G0W0@ωB97X-D3(BJ)//ωB97X-D3(BJ) predicts that gaseous CF3COOH (name: trifluoroacetic acid) (remark: not checked against measurements) has an ionization energy of occupied level 10, counted from the highest, degenerate levels grouped of 20.3 eV, an ionization energy of occupied level 11, counted from the highest, degenerate levels grouped of 21.0 eV, an ionization energy of occupied level 12, counted from the highest, degenerate levels grouped of 22.8 eV, an ionization energy of occupied level 13, counted from the highest, degenerate levels grouped of 25.4 eV, an ionization energy of occupied level 14, counted from the highest, degenerate levels grouped of 33.2 eV and an ionization energy of occupied level 15, counted from the highest, degenerate levels grouped of 35.6 eV.
G0W0@ωB97X-D3(BJ)//ωB97X-D3(BJ) gives gaseous CF2Br2 (name: dibromodifluoromethane) (remark: not checked against measurements) an ionization energy of occupied level 10, counted from the highest, degenerate levels grouped of 20.2 eV, an ionization energy of occupied level 11, counted from the highest, degenerate levels grouped of 22.7 eV, an ionization energy of occupied level 12, counted from the highest, degenerate levels grouped of 25.7 eV, an ionization energy of occupied level 13, counted from the highest, degenerate levels grouped of 26.9 eV, an ionization energy of occupied level 14, counted from the highest, degenerate levels grouped of 38.7 eV and an ionization energy of occupied level 15, counted from the highest, degenerate levels grouped of 40.5 eV.